DFT results

platinum boride (PtB) in R-3m, no. 166, (0001) facet | PBEsol | surface energy σ: 2.41 J m-2
Cu2BeGeTe4 in I-4, no. 82, (110) facet | r2SCAN+rVV10 (remark: may be polar) | surface energy σ: 0.60 J m-2
BaTi(AsO4)2 in C2/m, no. 12, (001) facet | r2SCAN | surface energy σ: 0.67 J m-2
iron nickel boride (Fe2NiB) in Pnma, no. 62, (201) facet | r2SCAN (remark: perhaps lowered by a distortion) | surface energy σ: 2.48 J m-2